Computed values

KLi7O4 (P-43m) by TPSSh → computed electronic band gap 5.03 eV
(010) MgCd₃Te₄ surface (#8), 9.2-Å-thick slab by HSE06 → computed electronic band gap 2.64 eV